DFT results

PBE0-D3(BJ) run on gas-phase reaction SnH3(SH) → SnH3 + SH finished: d(Sn-S) to the leaving ligand in the reactant = 2.408 Å, total Mayer-Wiberg bond order to the leaving ligand = 0.94, reciprocal of the compliance constant of the bond that breaks = 190 N/m, Bader charge of the leaving ligand in the reactant = -0.46 e, vertical electronic dissociation energy (unrelaxed fragments) = 314 kJ/mol